First-principles data

Task: estimate the r2SCAN+D3(BJ) result for TeAsBr [P3m1, #156].
Answer: hole effective mass (harmonic mean over directions) 0.651 m₀

Q: What does AK13 give for AlZnAsO [Pca2₁, #29]?
A: The hole effective mass (harmonic mean over directions) is 0.833 m₀.